{"compound": "AlH2F adsorbed on Al-terminated NiAl(100)", "method": "detailed balance with unit sticking on rev-vdW-DF2", "remark": "this method missed its lab check on binding energies", "desorption rate constant at 200 °C, log10(k/s⁻¹)": -10.0, "desorption rate constant at 300 °C, log10(k/s⁻¹)": -5.3, "desorption rate constant at 400 °C, log10(k/s⁻¹)": -2.1}
{"compound": "Al(Me-amd)(CH3)2 adsorbed on Al/Cu-terminated θ-CuAl2(101)", "system": "Me-amd: N,N'-dimethylacetamidinate", "method": "detailed balance with unit sticking on optB88-vdW//rev-vdW-DF2", "remark": "the same calculation in rev-vdW-DF2 missed its lab check on binding energies", "desorption rate constant at 200 °C, log10(k/s⁻¹)": 4.7, "desorption rate constant at 300 °C, log10(k/s⁻¹)": 7.2, "desorption rate constant at 400 °C, log10(k/s⁻¹)": 9.0}